Compound	Space group	Case	Theory	Remark	Result
3-layer InSe with AbbA BccB CaaC stacking	-	stacking listed bottom to top, anions in uppercase, under an out-of-plane electric field D/ε0, positive pointing up, fixed atomic positions, step = top minus bottom vacuum potential, excluding the drop of the applied field itself	rev-vdW-DF2	not checked against measurements	electrostatic potential difference at -2 V/nm (above minus below, excluding the applied field's own drop) -4495.6 mV; electrostatic potential difference at -1 V/nm (above minus below, excluding the applied field's own drop) -2254.9 mV; electrostatic potential difference at -0.4 V/nm (above minus below, excluding the applied field's own drop) -911.0 mV; electrostatic potential difference at 0 V/nm (above minus below, excluding the applied field's own drop) -15.1 mV; electrostatic potential difference at 0.4 V/nm (above minus below, excluding the applied field's own drop) 880.8 mV; electrostatic potential difference at 1 V/nm (above minus below, excluding the applied field's own drop) 2224.6 mV
Ruddlesden-Popper Sr3Ti2O7 with 1 K_Sr + 1 Ta_Ti in a supercell of 2 formula units	-	lowest arrangement found, stress-free, space group Amm2, the ideal Ruddlesden-Popper cell's axes a ≤ b	PBEsol on r2SCAN+rVV10 geometries	not checked against measurements	average BEC of Ti along a 6.87 e; mean Ti BEC along b 6.87 e; avg. Ti Born effective charge (BEC, cc component) 5.48 e; average BEC of Ta along a 8.01 e; mean Ta BEC along b 8.01 e; avg. Ta Born effective charge (BEC, cc component) 6.46 e
Si-substituted Pca2₁ HfO2, 6.25% of cation sites	-	ε_xx = ε_yy = -1% referred to the polar phase's (001) plane, this phase's own lowest-energy orientation, one SQS realization, Hf30Si2O64	PBEsol	not checked against measurements	energy relative to the polar o-phase (Pca2_1) film 0.0 meV per formula unit
substrate-free Hf0.5Zr0.5O2 film with a thickness of 2 cation layers, cut parallel to the (001) plane of the polar Pca21 crystal	-	slab with 2 O replaced per side in a 26 Å² cell (2 F per replaced atom), c as the polar axis, Hf planes alternating with Zr planes, positive/negative faces defined as cut	r2SCAN on r2SCAN+rVV10 geometries	not checked against measurements; the film left that phase as it relaxed, and what it became depends on the search; rough, as the bare film leaves this phase	substitution energy per O replaced with 2 F, relative to the clean slab, with HF as reactant and H2O as by-product (negative if exothermic) -2.448 eV
amorphous InZnO_x (In/Zn = 1/3)	-	O atom (bonded to 2 In and 1 Zn; 3.23 Å from the defect) at an O vacancy (charge 0; the missing O was bonded to 2 In and 2 Zn; nearest metals Zn at 1.6 Å, Zn at 1.8 Å, In at 1.9 Å, In at 2.8 Å and Zn at 2.9 Å)	HSE06 on r2SCAN geometries	such values missed their lab check; a learned potential made the glass	nuclear quadrupole coupling constant C_Q of ¹⁷O -3.30 MHz
dissociative electron ionisation of an isolated POF molecule giving neutral PO, F⁺ and 2 outgoing electrons	-	-	B2GP-PLYP-D3(BJ)//ωB97X-D3(BJ)	not checked against measurements	thermochemical threshold at 0 K 22.89 eV
WOCl3 adsorbate on the silicon-terminated (112) face of tetragonal-phase WSi2	-	-	rev-vdW-DF2	this method missed its lab check on binding energies; the surface itself rearranges; some starts fell apart, so it may be short-lived	adsorption Gibbs free energy ΔG_ads(T, p) at T = 200 °C and p = 10 Pa, harmonic approximation -1.50 eV; adsorption Gibbs free energy ΔG_ads(T, p) at T = 300 °C and p = 10 Pa, harmonic approximation -1.19 eV; adsorption Gibbs free energy ΔG_ads(T, p) at T = 400 °C and p = 10 Pa, harmonic approximation -0.87 eV
the gas-phase dissociation GaMeI2⁻ → GaI2⁻ + CH3	-	-	ωB97M-V//ωB97X-D3(BJ)	not checked against measurements	ΔE_diss(0 K) 1.22 eV
Nb1 Si2	P6_222, No. 180	Nb-Si divacancy	r²SCAN	this method missed its lab check on diffusion in compounds; a lower path may exist	activation energy for migration within the ab plane 2.53 eV; activation energy for diffusion in the basal plane (formation + migration), stoichiometric crystal at 300 °C 7.13 eV; activation energy for migration along [001] 2.53 eV; defect formation energy plus migration barrier along the c axis, stoichiometric crystal at 300 °C 7.13 eV
gas-phase dissociative electron attachment e⁻ + SnEt3 → SnEt2 + C2H5⁻	-	-	B2GP-PLYP-D3(BJ)//ωB97X-D3(BJ)	not checked against measurements	thermochemical threshold at 0 K 1.81 eV
amorphous SiO2 with 4.1 OH per nm²	-	reaction O-[C8H11O2Si]* + MoO2Cl2 → O-MoOCl2(O[C8H11O2Si])* at a full inhibitor layer of trimethoxy(phenyl)silane (bound by SiPh(OMe)3 + H* → SiC8H11O2* + CH4O; 2.1 per nm²), less one molecule per cell,, 1.45 nm² cell	ωB97M-V//r2SCAN+rVV10	not checked against measurements; one patch of a glass that a learned potential made; the reference layer relaxed to a lower form; the slab has a lower form	apparent barrier (transition state vs. separated reactants) 0.91 eV; activation barrier from the adsorbed state 1.93 eV; reaction energy from the separated reactants to the adsorbed products -0.07 eV
BeO (wurtzite), Mg content 25% of cation sites	-	zero pressure, one Be36Mg12O48 SQS, single-domain state	r2SCAN+rVV10	not checked against measurements	piezoelectric coefficient e33 1.33 C/m²; piezoelectric coefficient e31 -0.56 C/m²; piezoelectric coefficient e15 -0.21 C/m²; effective thin-film piezoelectric coefficient e31,f -1.06 C/m²
bare Ru(0001)	-	reaction [C6H6N]* + Ru(PhEt)(Et-chd) → [C6H6N]Ru(PhEt)* + Et-chd (Ru(PhEt)(Et-chd) = (1-ethyl-1,4-cyclohexadiene)(ethylbenzene)ruthenium) at a full inhibitor layer of aniline (bound by aniline → C6H6N* + ½ H2; 1.9 per nm²), less one molecule per cell,, 1.57 nm² cell, gas at 10 Pa	transition-state theory on optB88-vdW//r2SCAN+rVV10	not checked against measurements; a spectator ligand has slipped on or left its metal; from a constrained structure, not a true saddle; with estimated vibrations	log10 of the net rate per site in s⁻¹ at 150 °C, ignoring competing reactions -23.8; log10 of the net rate per site in s⁻¹ at 250 °C, ignoring competing reactions -16.8; log10 of the net rate per site in s⁻¹ at 350 °C, ignoring competing reactions -12.0
amorphous InGaZnO_x (In/Ga/Zn molar ratio 2/1/3)	-	In atom (bonded to 6 O; 2.73 Å from the defect) at interstitial H (charge -1; as a hydroxyl; nearest metals Zn at 2.4 Å, Zn at 2.5 Å, In at 2.6 Å, In at 2.6 Å and In at 2.7 Å)	HSE06 on r2SCAN geometries	such values missed their lab check, which had only other elements; a learned potential made the glass; metals trap two of the electrons, and in HSE06 such forms are almost never as stable as charge +1; includes a lasting rearrangement of the glass	C_Q (e²qQ/h) of ¹¹⁵In 199 MHz
Al	Fm-3m, No. 225	Ti-Ti pair (Ti on Al's site), 3.85 Å pair in a 108-site cell, parent sites 3.99 Å apart, 4 host atoms common to both first shells	PBEsol on rescaled r2SCAN geometries	the same calculation in r2SCAN missed its lab check on indium's pairs in Cu and Ag; takes r2SCAN's k-mesh correction, which is too large for this functional	E_b (positive if bound) 0.126 eV
o-HfO2 (Pca2₁, polar)	-	(101) film, +2% biaxial strain, lowest-barrier unconstrained switching path found, 32 f.u.	LDA	not checked against measurements	ΔE_sw (switching barrier) 52.7 meV per formula unit
OH-terminated Si(111) (one OH per surface Si atom)	-	band of the Si-O stretch of OH bonded to Si (mixed with the motion of the slab's own bonds; one mode per cell), in-plane cell area of 1.2 nm²	rev-vdW-DF2	an idealized termination	harmonic frequency 822 cm^-1
the reaction CH3OH* → CH2OH* + H* on Ni-terminated δ-Ni2Si(100) (axes b < a < c)	-	-	r2SCAN+rVV10//rev-vdW-DF2	not checked against measurements	ΔE of reaction with adsorbates at infinite separation 0.41 eV
the gas-phase ion-pair formation e⁻ + AlMe(OSiH3) → Al(OSiH3)⁺ + CH3⁻ + e⁻	-	-	ωB97M-V//ωB97X-D3(BJ)	not checked against measurements	thermochemical threshold at 0 K 10.19 eV
pristine TiN(100)	-	reaction Ru(EtCp)2 → C14H17Ru* + H* (by C-H scission, on the surface's metal atoms; Ru(EtCp)2 = bis(ethylcyclopentadienyl)ruthenium) at a full inhibitor layer of N,N-dimethylaniline (bound by PhNMe2 → C8H10N* + ½ H2; 2.2 per nm²), A = 1.78 nm² per cell	optB88-vdW//r2SCAN+rVV10	not checked against measurements; a higher saddle may lie on the way; its electronic state is in doubt	activation barrier from the adsorbed state 3.24 eV
the aqueous cleavage of the Ga-As bond of Ga(OH)2(H2O)-AsH2 (a cluster model of GaAs) by water	-	4 further explicit waters, in pure water, hydrolysis	ωB97M-V/SMD//B3LYP-D4	this method missed its lab check; in ωB97M-V/SMD it lies below a neighboring minimum, so is no barrier from that side; includes the metal's uptake of water; the metal may hold too few waters	Gibbs free energy of TS2 (Ga–As bond cleavage) relative to the separated reactants at 25 °C 21.6 kJ/mol
Cr2 Ti1	Fd-3m, No. 227	(111)-oriented single crystal, current in the (111) plane at 90° to [10-1], completely diffuse boundary scattering at the surfaces	r2SCAN + a Boltzmann size-effect model	not checked against measurements; its bulk resistivity comes from a calculation that missed its lab check	ρ_film (5 nm, 295 K) 26.0 uOhm cm; ρ_film (10 nm, 295 K) 20.2 uOhm cm; ρ_film (20 nm, 295 K) 17.1 uOhm cm
α-Al2O3 (0001) (hydroxylated, bridging OH: 15.3 nm⁻²)	-	C atom (bonded to 3 H and In; one of 3 alike) of intact adsorbed InMe3, surface concentration Γ = 0.73 nm⁻²	HSE06 ΔSCF on r2SCAN+rVV10 geometries	its lab check passed, but had no case like this	C 1s BE (vs. E_vac of the adsorbate-free surface, one-point calibration to experiment) 287.95 eV
interstitial H near the interface of GeO2 on Ge(001)	-	4.2 Å into the Ge from interface 1, bonded to 2 Ge at charge +1, bonded to 1 Ge at charge -1	HSE06	one site in one model; its rebonding leaves an atom further out short of a bond; this method missed its lab check	trap energy E_T − E_V for the +1/-1 transition, referenced to the Ge valence band 0.35 eV; distance of the (+1/-1) trap level below E_C of Ge 0.31 eV; ε(+1/-1) − E_VBM, a-GeO2 3.89 eV; E_CBM(a-GeO2) − ε(+1/-1) 1.30 eV